Task: estimate the LAK on r2SCAN geometries result for Zn2SnO4 (P4122) with Ce on 12.5% of the Zn sites (3.1×10²¹ cm⁻³) (periodic array of neutral dopants, site beside 4 O, at the undoped r2SCAN lattice, no spin-orbit coupling) (remark: not checked against measurements).
Answer: share of the conduction band edge on Ce 2.8 % and spin splitting of the conduction band edge (minority minus majority) 0.023 eV